Calculated properties

At the Boltzmann equation in r2SCAN level, As$_{2}$BeCaZn (space group P3m1) (temperature: 300, grain: 50) shows a mean κ$_{lat}$ at T = 300 K obtained by solving the phonon Boltzmann equation with r2SCAN force constants of 4.78 W/mK, a 300 K lattice thermal conductivity (LTC) in the lowest-κ direction from r2SCAN Boltzmann transport calculations of 3.04 W/mK, a ratio of largest to smallest principal lattice thermal conductivity at 300 K from the phonon Boltzmann equation at the r²SCAN level of 1.86, a r2SCAN Boltzmann-equation mean phonon linewidth relative to frequency at 300 K of 2.3 %, an off-diagonal fraction κ$_{OD}$/κ$_{L}$ at 300 K (BTE, r2SCAN) of 2 % and a r2SCAN lattice thermal conductivity at 300 K for a grain size of 50 nm of 2.7 W/mK.

At the DFT (r2SCAN) level, SSiTi (space group P4/nmm) shows a phonon-limited resistivity at 300 K along the most conductive direction (r2SCAN) of 21.32 μΩ cm, a r2SCAN electrical resistivity anisotropy ratio (max/min) of 6.6, a phonon-limited resistivity at 77 K from the Ziman formula (r2SCAN) of 1.83 μΩ cm, a r2SCAN phonon-limited TCR at 300 K of 0.42 % per K, a Drude momentum relaxation time at T = 300 K calculated with r²SCAN of 31.7 fs and a r2SCAN plasma frequency of 2.28 eV.

According to PET-OMat, SrIrSi3 (space group I4mm) has a thermal pressure coefficient at 300 K from a machine-learning potential of 2.72 MPa/K.

According to DFT (r2SCAN), Ti3Ni16Ru4P6 (space group Cm) has an atomic volume of 11.8 Å³/atom.